DFT results

Interstitial Fe in AlN (charge q = 0, 2S = 2, n_def = 1×10²⁰ cm⁻³) was studied in PBEsol (partly with r²SCAN force constants) + T-matrix and Boltzmann transport (remark: the same calculation in r2SCAN missed its lab check; leaves out scattering by the defect's spin or reorientation), where its lattice thermal conductivity perpendicular to the c axis at 300 K equals 123 W m-1 K-1 and its lattice contribution to the thermal conductivity in the c direction at 300 K equals 121 W m-1 K-1.
Interstitial Fe in alpha-Ga2O3 (R-3c) (charge state +2, 4 unpaired electrons, free-carrier scattering neglected, directionally averaged) was studied in PBEsol (partly with r²SCAN force constants) + T-matrix and Boltzmann transport (remark: the same calculation in r2SCAN missed its lab check on dopants that give free carriers; the defect's scattering is probably a little low; leaves out scattering by the defect's spin or reorientation), where its κ_lat(300 K) at a defect concentration of 1×10¹⁷ cm⁻³ equals 15.2 W m-1 K-1, its lattice thermal conductivity at 300 K for a defect concentration of 1 × 10¹⁸ cm⁻³ equals 15.2 W m-1 K-1, its phononic thermal conductivity at 300 K with 1 × 10¹⁹ defects per cubic centimetre equals 14.6 W m-1 K-1, its κ_ph (T = 300 K, N_def = 1 × 10²⁰ cm⁻³) equals 11.5 W m-1 K-1 and its 300 K lattice thermal conductivity at a defect density of 1E21 cm-3 equals 6.09 W m-1 K-1.
Within HSE06 (partly with r²SCAN force constants) + T-matrix and Boltzmann transport, Pt at the C position in 3C-SiC (F-43m) (charge state +2, free-carrier scattering neglected) (remark: the same calculation in r2SCAN missed its lab check on dopants that give free carriers; the defect's scattering is probably a little low; rough, as it's largely extrapolated to long waves; from a small supercell, whose images affect the defect strongly) is found to have a 300 K lattice thermal conductivity at a defect density of 1E21 cm-3 of 40.2 W m-1 K-1.
Within HSE06 (partly with r²SCAN force constants) + T-matrix and Boltzmann transport, Si at the Al position in corundum (Al2O3) (q = -1, without phonon-carrier scattering, orientational average) (remark: the same calculation in r2SCAN missed its lab check on dopants that give free carriers; the defect's scattering is probably a little low) is found to have a κ_lat(300 K) at a defect concentration of 1×10¹⁷ cm⁻³ of 37.3 W m-1 K-1, a lattice thermal conductivity at 300 K for a defect concentration of 1 × 10¹⁸ cm⁻³ of 37.1 W m-1 K-1, a phononic thermal conductivity at 300 K with 1 × 10¹⁹ defects per cubic centimetre of 35.5 W m-1 K-1, a κ_ph (T = 300 K, N_def = 1 × 10²⁰ cm⁻³) of 27.1 W m-1 K-1 and a 300 K lattice thermal conductivity at a defect density of 1E21 cm-3 of 13.2 W m-1 K-1.